Simulation summary

Compound  Space group  System  Functional  Remark  Result
breaking of the Si-N bond by HF2⁻(aq) in SiN_x modeled as the cluster SiF3-NHSiH3  -  plus 4 explicit H2O, etchant conc. 1 M, proceeding associatively  PBE0-D3(BJ)/SMD//B3LYP-D4  this method missed its lab check  G(reactant complex) − G(separated reactants) at 25 °C 23.3 kJ/mol; Gibbs free energy at 25 °C of adduct intermediate Int1 referenced to the infinitely separated reactants -18.6 kJ/mol; free energy of intermediate 2 (an adduct) with respect to the isolated reactants at 25 °C -3.7 kJ/mol; Int3 adduct free energy vs. free reactants (25 °C) -48.1 kJ/mol; G_TS4 − ΣG(isolated reactants) at 25 °C (cleavage of the Si–N bond and transfer of H) -20.2 kJ/mol; product-complex free energy at 25 °C, referenced to the free reactants -59.1 kJ/mol
restructured bare β-Si3N4(0001) surface  -  one impact of a neutral 25 eV Ne atom, impacting along the normal, in-plane distances 1.78 Å from N (0.8 Å below the top) and 0.46 Å from Si (1.9 Å below the top), at 0 K, when the force on the projectile peaks  r²SCAN molecular dynamics  one trajectory, not a mean  force F exerted on the projectile 43.8 eV/Å; projectile–Si nearest-neighbor distance 1.23 Å; projectile depth coordinate measured from the host's highest atom (positive into the solid) 0.90 Å; projectile kinetic energy 6.50 eV
Ti2AlN  P63/mmc  iron diffusion via vacancies, substituting for Al, as a complex with a vacant Al site  optB86b-vdW on r²SCAN geometries  the same calculation in r2SCAN missed its lab check  extrinsic diffusion activation energy (fixed vacancy concentration) 0.82 eV
ordered Mg0.125Zn0.875Se  F-43m  Sb_Mg, atomically ordered alloy  DFT (r2SCAN)  -  Q_Bader(Sb), q = +2 1.08 e; Q_Bader(Sb), q = +1 1.01 e; Q_Bader(Sb), q = 0 0.68 e
hexagonal La2O3  P-3m1  Al on La's site next to Al on La's site, charge 0, Ci but nearly C2h symmetry, local vibrational mode: the 5th highest of 7, mostly of atoms other than the defect's Al and Al  DFT (r2SCAN)  its lab check passed, but had no case like this  mode frequency (harmonic) 670 1/cm
InAs (F-43m) with Al on 3.12% of the In sites (5.6×10²⁰ cm⁻³)  -  periodic array of neutral dopants, at the undoped r2SCAN+rVV10 lattice, no spin-orbit coupling  HSE06 on r²SCAN geometries  this method missed its lab check  calculated energy gap change due to doping, between the band edges of host character 0.028 eV
solid Mo(C4H6F3O)4O (C4H6F3O has SMILES CC(C)([O-])C(F)(F)F)  -  molecular crystal, space group P-1, hypothetical packing copied from the W analogue  PBE0-D4//rev-vdW-DF2  the same calculation in rev-vdW-DF2 missed its lab check on differences between like compounds; melting and decomposition are ignored; this method overstates metal-organics' vapor pressures, on average over tenfold; a very soft mode may overstate the entropy and pressure  log₁₀[p_vap(25 °C)/Pa] 0.9
near-interfacial V_O (F added) in Al2O3/Ge(001)  -  located 0.4 Å into the amorphous Al2O3 film from interface 1, the upper (001) germanium surface  TASK  one site in one model; shallow levels aren't counted; includes a wider rearrangement of the stack; its depth differs with its charge  stable charge state at the Ge VBM 1 e; equilibrium defect charge for the Fermi level at EC of Ge -1 e
cubic yttrium sesquioxide  -  Zn_Y, charge 0, spin 1/2, on the Y site with 6 O at a mean 2.28 Å, about C1 symmetry, nucleus: Y with 6 O at 2.25 to 2.29 Å, 2.26 Å from the atom with the most spin  hybrid DFT (HSE06)  a lower, rearranged state exists; the isotropic part lacks core polarization  A_iso(⁸⁹Y) 8.19 MHz; anisotropic ⁸⁹Y hyperfine parameter b (A∥ = a + 2b) 0.17 MHz
InGaZnO4  P2/m  N on O's site next to Sn on In's site, with its cations ordered, on the In site with 6 O neighbours at a mean 2.19 Å and the O site with 3 In + 1 Zn neighbours at a mean 2.12 Å, net spin 2 μB at charge +2 and 1 μB at charge +1, in a metastable form at charge +1  HSE06 + one-dimensional multiphonon theory  one charge is never the lowest (negative U); the pair isn't bound at some charges; such values missed their lab check badly, and real capture can be far faster  direct multiphonon hole capture cross-section at 300 K, charge state +1 2.4e-19 cm²; direct multiphonon hole capture cross-section at 150 K, charge state +1 1.2e-20 cm²; direct multiphonon hole capture cross-section at 450 K, charge state +1 1e-18 cm²; hole capture coefficient Cp at 300 K by direct multiphonon capture, initial charge state +1 2e-12 cm³/s; thermal activation energy of σp near 300 K, hole capture by the defect in charge state +1 0.10 eV
amorphous In-Ga-Zn-O (In:Ga:Zn = 2:1:3)  -  O atom (neighbours Zn at 1.94 Å (which has 4 O), Ga at 1.99 Å (5 O), Zn at 2.16 Å (5 O), In at 2.27 Å (6 O)), undefected host, quenched structure no. 6  LAK ΔSCF on r²SCAN geometries  not checked against measurements; a learned potential made the glass  O 1s core-level binding energy shift relative to the O average in the defect-free film -0.65 eV
gas-phase reaction HfCp2Cl2 + cyclo[OSiH2OSiH2OSiH2] → Hf(OSiH2OSiH2OSiH2(cyclo[CHCHCHCHCH]))CpCl2  -  second reactant: a molecular model of a siloxane ring of three Si; surface modeled: silica  transition-state theory with Eckart tunneling on r²SCAN-D4//ωB97X-D3(BJ)  not checked against measurements; another of the model's groups binds in the highest saddle, which may lie too low  log10 rate constant (cm3 molecule-1 s-1, 100 °C, high-P limit) -36.9; log10 rate constant (cm3 molecule-1 s-1, 200 °C, high-P limit) -32.5; log10 rate constant (cm3 molecule-1 s-1, 300 °C, high-P limit) -29.6; log10 rate constant (cm3 molecule-1 s-1, 400 °C, high-P limit) -27.5
bare Re(0001) surface  -  reaction W(CO)6 → W(CO)5* + CO* (dissociative adsorption), 1.05 nm² supercell  rev-vdW-DF2//r²SCAN+rVV10  r2SCAN+rVV10 missed its lab check on barriers; a barrierless path may exist; a higher saddle may lie on the way; a lower path may exist; the saddle may be that of another motion  forward reaction barrier from the adsorbed state 0.23 eV; energy of the transition state above the separated reactants -2.76 eV; barrier for the reverse reaction 0.16 eV; Ea,overall (largest energy increase from any state to a later one) 2.66 eV
amorphous In-Ga mixed oxide with a molar In-to-Ga ratio of 1:2  -  In atom (bonded to 5 O; 3.96 Å from the defect) at an O vacancy holding one H (charge +1; as H on metal; the missing O was bonded to 3 In and 1 Ga; nearest metals Ga at 1.9 Å, In at 2.1 Å, In at 2.3 Å, In at 2.7 Å and In at 3.6 Å)  LAK on r²SCAN geometries  such values missed their lab check, which had only other elements; a learned potential made the glass  ¹¹⁵In C_Q 204 MHz
baddeleyite-type hafnium(IV) oxide  -  (Al_Hf–Nb_Hf) defect complex, +1 charge state, S = 1/2, symmetry close to C1  DD-PBE0 on HSE06 geometries  a lower, rearranged state exists  total net spin on aluminum atoms -0.01 electrons; total net spin on hafnium atoms -0.02 electrons; total net spin on niobium atoms 0.00 electrons; total net spin on oxygen atoms 1.03 electrons
CsCl-type IrAl(110)/15.8 O atoms per nm²/CsCl-type IrAl(110) junction  -  stacking from bottom to top, close-packed rows parallel  r²SCAN + Landauer transport  this method missed its lab check on sharp joins of pure metals; an idealized interface; a lower structure may exist  area-specific resistance 176 fΩ m²; electron reflection coefficient R (mean) 98.2 %; areal Landauer conductance 0.005582 ×10¹⁵ S/m²
a single Ag adatom on Al(111) under 3% of biaxial compression  -  -  r²SCAN+rVV10  -  minimum adatom–Al distance in the ground-state adsorption geometry 2.59 Å; adatom height at the lowest-energy site, relative to the outermost atom of the clean surface 2.01 Å; Bader charge at the lowest-energy site -0.84 e; adatom local spin magnetic moment, magnitude, by Hirshfeld analysis at the energetically most favourable site 0.00 μB; relative energy of the hcp site with respect to the fcc site 0.008 eV
GaN (wurtzite), Be content 4.17% and Zr content 4.17% of cation sites  -  cell relaxed to zero stress, single Ga44Be2Zr2N48 SQS, lowest-energy polarization inversion path found with no imposed uniformity, 48 f.u.  r²SCAN+rVV10  not checked against measurements  energy barrier to polarisation reversal, ΔEb 113.4 meV per formula unit
SiHCl3* → SiHCl2* + Cl* on the Si-terminated tetragonal MoSi2(112) surface with 4.0 PF3/nm² preadsorbed  -  supercell area of 1.24 nm²  harmonic transition-state theory on r²SCAN+rVV10//rev-vdW-DF2  the same calculation in rev-vdW-DF2 missed its lab check on clean surfaces' barriers; the layer has a lower arrangement that the search missed; the search may have missed a lower arrangement of the layer; any barrier to entering the layer is left out; only an estimate, as no saddle converged  log10 of the reactive sticking probability at 300 °C, assuming no blocking by the layer -6.6
Sn at the bcc Mo Σ5(001) twist boundary  -  1.01 solute atoms/nm²  DFT (PBEsol)  the same calculation in r2SCAN missed its lab check  most negative segregation energy among the sites, from the most stable site in bulk Mo (negative = attractive) -0.69 eV
elementary step IrH(PF3)4* → Ir(PF3)4* + H* on N-covered Ir(111) with 3.7 preadsorbed N atoms per nm²  -  supercell area of 1.61 nm²  r²SCAN+rVV10//rev-vdW-DF2  this method puts whole depositions too far uphill; an adsorbed state may be short-lived  reaction energy E_rxn, non-interacting separate adsorbates -0.87 eV
single-layer WS2 nanosheet  -  one impact of a neutral 5 eV Cl atom, normal incidence, aimed 0.1 Å from the highest W atom, path passing 1.77 Å from one top S and 1.80 Å from another, slab at 0 K, depth below the host's highest atom (negative above)  r²SCAN molecular dynamics  one trajectory, not a mean  depth of the impinging particle after 1.3 fs of simulation time -3.28 Å; depth of the impinging particle after 12.9 fs of simulation time -2.65 Å; depth of the impinging particle after 24.7 fs of simulation time -2.02 Å; depth of the impinging particle after 41.2 fs of simulation time -1.33 Å; depth of the impinging particle after 44.2 fs of simulation time -1.25 Å; depth of the impinging particle after 75.7 fs of simulation time -1.45 Å
gaseous diethyl ether (Et2O)  -  O atom (bonded to 2 C), isolated molecule  CCSD(T) with a fixed core hole on r²SCAN+rVV10 geometries  -  O 1s binding energy shift relative to O bonded to 2 H in gas-phase H2O -1.71 eV
Ti on Hf's site in a stack of monoclinic HfO2(010) between Mo(110) electrodes  -  2.6 Å from the outermost electrode layer at interface 1, site with 1 Mo + 5 O nearest neighbours, areal density 9.4×10¹³ cm⁻²  hybrid DFT (HSE06)  one site in one model; only its sign was checked against measurements  shift in electron barrier height (positive if the EWF increases) 0.08 eV
bare, unpassivated (101) surface of the anatase polymorph of TiO2  -  surface Ti atom (bonded to 5 O, and to O of the adsorbate; 0.7 Å below the adsorbate-free surface's top heavy atom; one of 3 alike) beside the adsorbed product of the step Ti(OiPr)4 → Ti(OiPr)3* + OiPr*, adsorption density 0.86 nm⁻²  r²SCAN ΔSCF on r²SCAN+rVV10 geometries  its lab check passed, but had no case like this; its calibration, in a metal, may not carry over; the product may have lower forms; less sure for a transition metal in a compound  EB(Ti 2p3/2) (adsorbate-free surface E_vac = 0, calibrated to one experimental line) 463.33 eV
amorphous In-Ga-Zn oxide (In:Ga:Zn = 2:3:1)  -  Ga atom (neighbours O at 1.82, 1.87 and 1.89 Å; nearest metal Zn at 2.79 Å; 2.0 Å from the defect) with the most spin in its sphere at an O vacancy (charge +1; the missing O was bonded to 1 In and 2 Ga; nearest metals In at 1.4 Å, Ga at 2.0 Å, Ga at 2.4 Å, In at 3.3 Å and Zn at 3.5 Å)  DFT (r2SCAN)  not checked against measurements; a learned potential made the glass; this method's Ga and In couplings were 30 to 70% too small in two measured radicals; the isotropic part lacks core polarization; this form is never the stable one in HSE06  isotropic average Tr(A)/3 of the ⁶⁹Ga hyperfine tensor 1337 MHz; smallest-magnitude principal value of the ⁶⁹Ga hyperfine tensor 1275 MHz; principal ⁶⁹Ga hyperfine coupling constant of intermediate magnitude 1276 MHz; ⁶⁹Ga HFC tensor principal value of greatest magnitude 1459 MHz
amorphous Ga-Zn mixed oxide with a molar Ga-to-Zn ratio of 1:1  -  11 O atoms (those within 4 Å of the defect) at an O vacancy (charge +2; the missing O was bonded to 2 Ga and 1 Zn; nearest metals Ga at 1.9 Å, Zn at 2.0 Å, Ga at 2.7 Å, Ga at 3.3 Å and Zn at 3.4 Å)  DFT (r2SCAN)  not checked against measurements; a learned potential made the glass; without the cell's charged background, about 0.2 eV higher per unit of positive charge  initial-state ⟨EB(defect) − EB(no defect)⟩ for the O 1s level of the same atoms 0.11 eV
amorphous In-Ga mixed oxide with a molar In-to-Ga ratio of 2:1  -  In atom (bonded to 6 O; 2.61 Å from the defect) at interstitial H (charge -1; as a hydroxyl; nearest metals In at 2.6 Å, In at 2.6 Å, In at 2.6 Å, Ga at 2.8 Å and In at 2.9 Å)  DFT (r2SCAN)  such values missed their lab check, which had only other elements; a learned potential made the glass; it may ionize in a larger cell; metals trap two of the electrons, and in HSE06 such forms are almost never as stable as charge +1; the sign means little, as η is near 1  ¹¹⁵In C_Q -178 MHz; asymmetry parameter η of the electric field gradient tensor 0.96
third transition state along the aqueous fluorine anion (F⁻) etching pathway of WO3, modeled as W-O bond cleavage in the WO2(OH)-OWO2OH cluster  -  4 further explicit waters, etchant at 1 mol/L, a path on which the metal first binds the new group; at this point: W-O breaks  B3LYP-D4/C-PCM  -  d(W–O) for the bond to the leaving group 3.224 Å; imag. freq. (abs. value) 48 1/cm
zinc-blende Ge0.5Si0.5  -  Ba_Si  DD-RSH-CAM  not converged with the cell's size; a charge may not be stable; unreliable, as a larger cell changes the relaxation energy greatly  dFC (hole capture, initial charge state -1) 0.17 eV
Cd-substituted ZnS in the layered hexagonal phase, kept flat, with Cd at 25% cation-site occupancy  -  unstressed, disorder represented by a single Zn36Cd12S48 quasirandom cell  DFT (PBEsol)  not checked against measurements  energy referenced to the wurtzite polymorph 300.3 meV per formula unit
wurtzite GaN  P63mc  interstitial Pt, charge +1, spin 1/2, about C1 symmetry, nucleus: Ga with 4 N at 1.89 to 2.10 Å and 1 Pt at 2.45 Å, 2.45 Å from the atom with the most spin  PBEsol on HSE06 geometries  the isotropic part lacks core polarization  gallium-69 contact hyperfine constant -55.0 MHz; b(⁶⁹Ga) (axial hf term, A∥ = a + 2b) 2.56 MHz